Calculated properties

Q: What does HSE give for an Ir_Zn center in ZnO (charge +1, spin 1, about Cs symmetry, nucleus: Zn with 4 O at 1.95 to 1.96 Å, 3.4 Å from the atom with the most spin, mean of 2 alike) (remark: the isotropic part lacks core polarization)?
A: The ⁶⁷Zn HFC tensor eigenvalue of least magnitude is 3.81 MHz, the zinc-67 hyperfine interaction along the principal axis of intermediate coupling strength is 4.56 MHz and the principal component of A(⁶⁷Zn) with the largest absolute value is 5.92 MHz.